First-principles data

Task: estimate the RPBE at r²SCAN's lattice result for interstitial P in zinc-blende InP (F-43m) (charge -1, C2 symmetry) (remark: may depend on the cell's size and k-points).
Answer: P–P bond length at the defect 2.204 angstrom